First-principles data

compound & case & theory & remark & TS bond length of the new H-N bond [Å] & TS bond length of the new Sn-O bond [Å] & saddle-point distance R(O···H) of the bond broken in the reaction [Å] & saddle-point distance R(Sn···N) of the bond broken in the reaction [Å] & lower limit of the transition-state imaginary vibrational frequency [cm^-1] \\
\hline
(101) face of α-cristobalite (SiO$_2$) bearing 4.9 single silanols (≡Si–OH) per square nanometre & reaction Ga-O-H* + Sn(NMe2)4 → Ga-O-Sn(NMe2)3* + HNMe2 (next cycle's ligand exchange; following O-H* + GaMe3 → O-GaMe2* + CH4 and then O-GaMe2* + H2O → O-GaMe(OH)* + CH4 and then O-GaMe(OH)* + H2O → O-Ga(OH)2* + CH4; the grafted Ga is bonded to one O and one OH of the surface), slab area 1.63 nm² per cell & r2SCAN+rVV10 & the starting surface has a lower form & 1.33 & 2.29 & 1.21 & 2.16 & 1013 \\